Simulation summary

* Nb_Mo–V_Te complex in free-standing monolayer 2H-MoTe2: dielectric-dependent range-separated hybrid r²SCAN (remark: such values missed their lab check) (+1/0) thermodynamic transition level above the valence band edge -0.05 eV, (+1/0) thermodynamic transition level below the conduction band edge 1.95 eV, defect level ε(+1/0) with respect to the vacuum level -5.45 eV, (0/−1) thermodynamic transition level above the valence band edge 0.75 eV, (0/−1) thermodynamic transition level below the conduction band edge 1.15 eV, defect level ε(0/-1) with respect to the vacuum level -4.65 eV
* tungstenite (WS2) [No. 194], Pb substituting for W: G₀W₀@r²SCAN + r²SCAN+rVV10 relaxation energies (remark: spin-orbit coupling matters here, and is left out; not converged with the cell's size; not checked against measurements) (−1/−2) thermodynamic transition level above the valence band edge 1.13 eV
* zinc-blende GaP [F-43m], interstitial As: DD-RSH-CAM (remark: a lower state may be missing; a charge may not be stable; the guest may have taken a host atom's site; this method missed its lab check) (+3/+2) thermodynamic transition level above the valence band edge 0.19 eV, (+3/+2) thermodynamic transition level below the conduction band edge 2.13 eV, (+2/+1) thermodynamic transition level above the valence band edge 0.19 eV, (+2/+1) thermodynamic transition level below the conduction band edge 2.12 eV
* one Mo atom incorporated in the a-SiC:H network with 42% H, mean over cells' lowest sites: DD-PBE0 on r²SCAN geometries (remark: not checked against measurements; the glass is a bond-switching model) (+2/+1) thermodynamic transition level above the valence band edge 0.66 eV, (+1/0) thermodynamic transition level above the valence band edge 1.53 eV
* As2Se3 [C2/m], P on Se's site, on the 4i site with 3 As neighbours at a mean 2.64 Å: DD-RSH-CAM (remark: this method missed its lab check) (+1/−1) thermodynamic transition level above the valence band edge 0.17 eV, (+1/−1) thermodynamic transition level below the conduction band edge 0.77 eV
* F substituting for Se in free-standing monolayer 2H-WSe2: rev-vdW-DF2 (remark: such values missed their lab check) (+1/0) thermodynamic transition level above the valence band edge 0.73 eV, (+1/0) thermodynamic transition level below the conduction band edge 0.87 eV, defect level ε(+1/0) with respect to the vacuum level -4.58 eV, (0/−1) thermodynamic transition level above the valence band edge 1.42 eV, (0/−1) thermodynamic transition level below the conduction band edge 0.18 eV, defect level ε(0/-1) with respect to the vacuum level -3.89 eV
* 4H-SiC [P63mc], Cu on Si's site, on the hexagonal site of Si, net spin 2 μB at charge -1 and 1 μB at charge -2: r2SCAN (remark: this method missed its lab check) (−1/−2) thermodynamic transition level above the valence band edge 1.64 eV, (−1/−2) thermodynamic transition level below the conduction band edge 0.97 eV
* single Cu impurity in OSG (SiCOH) with a CH3/Si ratio of 1, mean over cells' lowest sites: HSE06 on r²SCAN geometries (remark: not checked against measurements; the glass is a bond-switching model) (+2/+1) thermodynamic transition level above the valence band edge 0.25 eV, (+1/−1) thermodynamic transition level above the valence band edge 4.51 eV
* interstitial Co in amorphous SiOCN containing 11% H, mean over cells' lowest sites: DD-PBE0 on r²SCAN geometries (remark: not checked against measurements; the glass is a bond-switching model; an electronic state is unsure; this method may prefer other sites) (+1/0) thermodynamic transition level above the valence band edge 3.78 eV, (0/−1) thermodynamic transition level above the valence band edge 4.87 eV
* ordered Hf0.5Zr0.5O2 [No. 2], C substituting for Hf, an ordered alloy: r²SCAN with HSE06 band edges (remark: a charge may not be stable; the host's gap may be too narrow) (−1/−2) thermodynamic transition level above the valence band edge 4.55 eV, (−1/−2) thermodynamic transition level below the conduction band edge 0.82 eV
* hexagonal GaN, Mo substituting for Ga, net spin 1 μB at charge +2 and 2 μB at charge +1: r2SCAN (remark: this method missed its lab check) (+2/+1) thermodynamic transition level above the valence band edge 0.83 eV, (+2/+1) thermodynamic transition level below the conduction band edge 1.54 eV
* β-Si3N4, Ge substituting for N, in its lowest form at each charge: DD-r²SCAN (remark: its two charges lie on unlike sites or axes; not checked against measurements) (+3/+1) thermodynamic transition level above the valence band edge 1.01 eV, linear pressure coefficient of ε(+3/+1) − E_VBM 39 meV/GPa, ∂(E_CBM − ε(+3/+1))/∂P -25 meV/GPa
* W adatom defect in free-standing monolayer MoS2 (2H phase): dielectric-dependent range-separated hybrid r²SCAN (remark: the same atoms are lower as another defect; such values missed their lab check) (+1/0) thermodynamic transition level above the valence band edge 1.09 eV, (+1/0) thermodynamic transition level below the conduction band edge 1.66 eV, defect level ε(+1/0) with respect to the vacuum level -5.57 eV, (0/−1) thermodynamic transition level above the valence band edge 2.27 eV, (0/−1) thermodynamic transition level below the conduction band edge 0.49 eV, defect level ε(0/-1) with respect to the vacuum level -4.39 eV
* adsorbed Sn adatom on a free-standing single puckered layer of SnSe: r²SCAN+rVV10 (remark: such values missed their lab check) (+2/+1) thermodynamic transition level above the valence band edge 0.45 eV, (+2/+1) thermodynamic transition level below the conduction band edge 0.94 eV, defect level ε(+2/+1) with respect to the vacuum level -4.20 eV, (+1/0) thermodynamic transition level above the valence band edge 0.59 eV, (+1/0) thermodynamic transition level below the conduction band edge 0.80 eV, defect level ε(+1/0) with respect to the vacuum level -4.06 eV
* cubic Y2O3, Mg substituting for Y, on the 24d site with 6 O neighbours at a mean 2.28 Å: DD-RSH-CAM (remark: a charge may not be stable; the host's gap may be too wide; this method missed its lab check) (+1/0) thermodynamic transition level above the valence band edge 2.27 eV, (+1/0) thermodynamic transition level below the conduction band edge 4.81 eV, (0/−1) thermodynamic transition level above the valence band edge 2.29 eV, (0/−1) thermodynamic transition level below the conduction band edge 4.79 eV
* zinc-blende InAs [F-43m], Bi on In's site: HSE06 (remark: spin-orbit coupling matters here, and is left out; a charge may not be stable; a lower state may be missing; this method missed its lab check) (+2/+1) thermodynamic transition level above the valence band edge 0.17 eV, (+2/+1) thermodynamic transition level below the conduction band edge 0.26 eV
* Ta3N5 [Cmcm], As on Ta's site, on the 8f site with 6 N neighbours at a mean 2.09 Å: r²SCAN with HSE06 band edges (remark: a lower state may be missing; a charge may not be stable) (+4/0) thermodynamic transition level above the valence band edge 0.68 eV, (+4/0) thermodynamic transition level below the conduction band edge 1.59 eV, (0/−2) thermodynamic transition level above the valence band edge 1.79 eV, (0/−2) thermodynamic transition level below the conduction band edge 0.48 eV
* an extra Al atom in organosilicate glass (SiCOH) with CH2 as a quarter of its bridges, mean over cells' lowest sites: DD-PBE0 on r²SCAN geometries (remark: not checked against measurements; the glass is a bond-switching model) (+3/+1) thermodynamic transition level above the valence band edge 2.16 eV, (+1/0) thermodynamic transition level above the valence band edge 5.91 eV
* isolated Ru atom dissolved in a-SiOₓ of composition x = 1.5, mean over cells' lowest sites: r2SCAN (remark: not checked against measurements; the glass is a bond-switching model; inside a band) (+2/+1) thermodynamic transition level above the valence band edge -0.37 eV
* InGaZnO4 [No. 10], Mg–vacancy complex (Mg_Zn–Va_O), with its cations ordered, on the O site with 3 In + 1 Zn neighbours at a mean 2.12 Å, net spin 1 μB at charge +1 and 0 μB at charge 0, in a metastable form at charge 0: HSE06 (remark: one charge is never the lowest (negative U); the pair isn't bound at some charges) (+1/0) thermodynamic transition level above the valence band edge 2.56 eV, (+1/0) thermodynamic transition level below the conduction band edge 0.46 eV
* N_O in a-In2O3, at an O site originally bonded to In at 2.09 Å, In at 2.10 Å, In at 2.17 Å: HSE06 (remark: a learned potential made the glass; not checked against measurements, and a related check on crystals missed; one site in one model) (+1/−1) thermodynamic transition level above the valence band edge 1.57 eV
* α-Al2O3 [R-3c], interstitial Fe: r²SCAN with HSE06 band edges (remark: a lower state may be missing; less sure for a partly filled d or f shell; an unsure finite-size correction; the host's gap may be too narrow) (+3/+2) thermodynamic transition level above the valence band edge 2.09 eV, (+3/+2) thermodynamic transition level below the conduction band edge 6.02 eV
* diamond cubic Si [No. 227], vacancy–O complex (Va_Si–O_i), in its lowest form at each charge: r2SCAN (0/−1) thermodynamic transition level above the valence band edge 0.64 eV, linear pressure coefficient of ε(0/-1) − E_VBM 13 meV/GPa, ∂(E_CBM − ε(0/-1))/∂P -31 meV/GPa
* hawleyite (CdS), Ag substituting for Cd: DD-RSH-CAM (remark: a charge may not be stable; less sure for a partly filled d or f shell; a lower state may be missing; this method missed its lab check) (+1/0) thermodynamic transition level above the valence band edge 0.61 eV, (+1/0) thermodynamic transition level below the conduction band edge 2.07 eV, (0/−1) thermodynamic transition level above the valence band edge 0.78 eV, (0/−1) thermodynamic transition level below the conduction band edge 1.90 eV [observed: CdS (P63mc): defect level above the valence band = 260 meV, or 0.26 eV (for Ag, acceptor)]
* beta-Ga2O3 [No. 12], vacancy–vacancy complex (Va_O–Va_O), on the O site with 3 Ga neighbours at a mean 1.87 Å and the O site with 3 Ga neighbours at a mean 1.87 Å, net spin 1 μB at charge +1 and 0 μB at charge 0, in a metastable form at charge +1: HISS (remark: one charge is never the lowest (negative U); this method missed its lab check) (+1/0) thermodynamic transition level above the valence band edge 2.62 eV, (+1/0) thermodynamic transition level below the conduction band edge 2.77 eV
* P on S's site in free-standing monolayer GaS: HSE06 (remark: such values missed their lab check) (0/−1) thermodynamic transition level above the valence band edge 1.37 eV, (0/−1) thermodynamic transition level below the conduction band edge 1.87 eV, defect level ε(0/-1) with respect to the vacuum level -5.41 eV
* cubic Sc2O3 [Ia-3], interstitial P: HSE06 (remark: a lower state may be missing; the host's gap may be too narrow; this method missed its lab check) (+3/+1) thermodynamic transition level above the valence band edge 3.57 eV, (+3/+1) thermodynamic transition level below the conduction band edge 2.14 eV, (+1/−1) thermodynamic transition level above the valence band edge 3.94 eV, (+1/−1) thermodynamic transition level below the conduction band edge 1.78 eV
* ordered PbZr0.5Ti0.5O3 [No. 160], N interstitial defect: G₀W₀@r²SCAN + r²SCAN relaxation energies (remark: a lower state may be missing; the host's gap is unsure; not converged with the cell's size; not checked against measurements) (0/−1) thermodynamic transition level above the valence band edge 1.77 eV
* monoclinic HfO2 [P21/c], interstitial Ir, in its lowest form at each charge: DD-r²SCAN (remark: not checked against measurements) (+2/+1) thermodynamic transition level above the valence band edge 2.84 eV, linear pressure coefficient of ε(+2/+1) − E_VBM 13 meV/GPa, ∂(E_CBM − ε(+2/+1))/∂P -5 meV/GPa
* hafnon (HfSiO4), Cl interstitial defect: G₀W₀@r²SCAN + r²SCAN relaxation energies (remark: a lower state may be missing; the guest may have taken a host atom's site; the host's gap may be too narrow; the carriers probably lie mostly on the host's atoms; not converged with the cell's size; not checked against measurements) (−1/−3) thermodynamic transition level above the valence band edge 6.48 eV
* yttrium aluminum garnet (Y3Al5O12), P substituting for O: r²SCAN with HSE06 band edges (remark: the host's gap may be too narrow; this method missed its lab check) (+1/0) thermodynamic transition level above the valence band edge 3.63 eV, (+1/0) thermodynamic transition level below the conduction band edge 2.62 eV, (0/−1) thermodynamic transition level above the valence band edge 3.89 eV, (0/−1) thermodynamic transition level below the conduction band edge 2.36 eV
* m-ZrO2, As substituting for O, on the 4e site with 3 Zr + 1 O neighbours at a mean 2.21 Å: HSE06 (remark: the host's gap may be too narrow; not checked against measurements) (+3/+1) thermodynamic transition level above the valence band edge 2.82 eV, (+3/+1) thermodynamic transition level below the conduction band edge 2.45 eV, (+1/−1) thermodynamic transition level above the valence band edge 3.57 eV, (+1/−1) thermodynamic transition level below the conduction band edge 1.70 eV